Calculated properties

formula	space group	case	theory	remark	formation energy E_f [eV]
W2Mo2Se3Te5	P3m1	neutral W vacancy (next to 6 Te), 36-atom cell, from the pure elements	PET-OMat-S (machine-learned potential)	doubtful: it includes the strain energy of another functional's geometry	2.0
AlAs3GaIn	P1, #1	neutral indium antisite on the gallium site (In_Ga) (site 2 of 2), 24-atom host supercell, chemical potentials taken from the elemental phases	rSCAN	doubtful: it includes the strain energy of another functional's geometry	0.1
O8SiSn3	R-3, #148	neutral oxygen vacancy (V_O) (next to 3 Sn), 24-atom host supercell, chemical potentials taken from the elemental phases	PBE	-	3.0
ZrTiPt2Sn2	R3m	neutral Pt-on-Ti antisite, 24-atom cell, from the pure elements	PBEsol	doubtful: it includes the strain energy of another functional's geometry	3.5
AlGa5N6	P3m1, #156	neutral nitrogen vacancy (V_N) (site 4 of 6), 48-atom host supercell, chemical potentials taken from the elemental phases	PBEsol	doubtful	3.7
GeO8SiZr2	I-4, #82	neutral oxygen vacancy (V_O) (next to 1 Ge), 24-atom host supercell, chemical potentials taken from the elemental phases	MACE-MPA-0 (machine-learned potential)	-	4.0
GaIn2Sb3	P3m1, #156	neutral gallium antisite on the indium site (Ga_In) (site 2 of 2), +2% biaxial strain in the (0001) plane (cubic {111}), 24-atom supercell, referenced to the pure elements	PBEsol	-	0.0
Li (elemental lithium)	R-3m, #166	neutral interstitial lithium (Li_i), biaxially strained by +2% in the (111) plane, supercell of 36 atoms, pure-element chemical potentials	MEAM (force field)	doubtful	0.6
IrNi2PtSi4	Pm, #6	neutral interstitial nickel (Ni_i), 32-atom host supercell, chemical potentials taken from the elemental phases	PET-OMat-S (machine-learned potential)	-	0.4
RbLuS2	R-3m	neutral S interstitial, 28-atom cell, from the pure elements	MACE-MPA-0 (machine-learned potential)	-	1.3
TaSi3C4	Cm	neutral Si vacancy (site 3 of 3), 24-atom cell, from the pure elements	MS2	doubtful: it includes the strain energy of another functional's geometry	0.8
F5O7V6	Amm2, #38	neutral vanadium vacancy (Vac_V) (next to 1 F and 5 O), 36-atom host supercell, chemical potentials taken from the elemental phases	PBEsol	-	2.8
Pt4S3Se3Te2	Pm, #6	neutral selenium vacancy (V_Se) (site 3 of 3), 24-atom host supercell, chemical potentials taken from the elemental phases	r2SCAN+rVV10	doubtful: it includes the strain energy of another functional's geometry	1.6
PtPdSi	I-4m2	neutral Pt vacancy, 24-atom cell, from the pure elements	PBE	doubtful: it includes the strain energy of another functional's geometry	1.9
In3Cu5O4	P2	neutral H interstitial, 24-atom cell, from the pure elements	PBE	-	-0.1
LaSbTe	P4/nmm, #129	neutral lanthanum vacancy (V_La), 24-atom host supercell, chemical potentials taken from the elemental phases	PBE	-	5.9
Zn2SiO4 (zinc orthosilicate)	I-42d, #122	neutral lithium in an interstitial position (Li_i), 28-atom host supercell, chemical potentials taken from the elemental phases	LDA	doubtful: it includes the strain energy of another functional's geometry	0.5
As3Ga2In	Cm, #8	neutral indium vacancy (V_In), 30-atom host supercell, chemical potentials taken from the elemental phases	PW91	doubtful: it includes the strain energy of another functional's geometry	2.1
Ge4N8SiSn	C2/m, #12	neutral tin antisite on the germanium site (Sn_Ge) (4-fold site), 28-atom host supercell, chemical potentials taken from the elemental phases	PBEsol	-	0.7
C2GeSi	P3m1, #156	neutral carbon vacancy (V_C) (next to 4 Ge), biaxially strained by -1% in the (0001) plane, supercell of 32 atoms, pure-element chemical potentials	LDA	doubtful: it includes the strain energy of another functional's geometry	1.8
Cd2SeTe	R3m, #160	neutral tellurium vacancy (V_Te), -1.2% biaxial strain in the (0001) plane (cubic {111}), 28-atom supercell, referenced to the pure elements	PBE	-	1.8
MoS6W2	-	neutral sulfur antisite on the molybdenum site (S_Mo) in a sheet, 36-atom host supercell, chemical potentials taken from the elemental phases	PBE	-	6.2
GeN8Si4Sn	Pm, #6	neutral nitrogen vacancy (V_N) (site 7 of 8), 28-atom host supercell, chemical potentials taken from the elemental phases	LDA	doubtful: it includes the strain energy of another functional's geometry	2.4
HfSe8Ti2Zr	Pm, #6	neutral hafnium antisite on the titanium site (Hf_Ti) (site 2 of 2), 24-atom host supercell, chemical potentials taken from the elemental phases	MACE-MPA-0+D3(BJ) (machine-learned potential)	-	-0.8
AgAlTe2 (silver aluminum ditelluride)	R-3m, #166	neutral silver antisite on the aluminum site (Ag_Al), 52-atom host supercell, chemical potentials taken from the elemental phases	PET-OMAD-S (machine-learned potential)	-	0.8
PtTe2	P-3m1	neutral Te-on-Pt antisite, 27-atom cell, Te-rich	MACE-MPA-0 (machine-learned potential)	doubtful: it includes the strain energy of another functional's geometry	1.1
AlNTi2	Cmcm, #63	neutral titanium vacancy (V_Ti), (10-10) biaxial strain ε = -0.5% (indexed on the ordered crystal's axes), 32 atoms per cell, elemental reference states	PBE	doubtful: it includes the strain energy of another functional's geometry	3.5
MgY	P-6m2, #187	neutral carbon in an interstitial position (C_i), magnesium-rich, 24 atoms/cell	PBE+D3(BJ)-ATM+SOC	doubtful: it includes the strain energy of another functional's geometry	-0.6
InGa3SeS3	P3m1	neutral Se vacancy, 32-atom cell, from the pure elements	PBE+D3(BJ)-ATM+SOC	-	2.6
TaNbC2	P3m1	neutral Nb vacancy, 36-atom cell, from the pure elements	PET-OMat-S (machine-learned potential)	-	4.9
Al3Co3Ti2	P-4m2, #115	neutral titanium vacancy (V_Ti) (next to 8 Al and 4 Co), 32-atom host supercell, chemical potentials taken from the elemental phases	LDA	doubtful: it includes the strain energy of another functional's geometry	1.7
Th2SiGeO8	I-4m2	neutral Si vacancy, 48-atom cell, from the pure elements	MACE-MPA-0+D3(BJ) (machine-learned potential)	-	14.7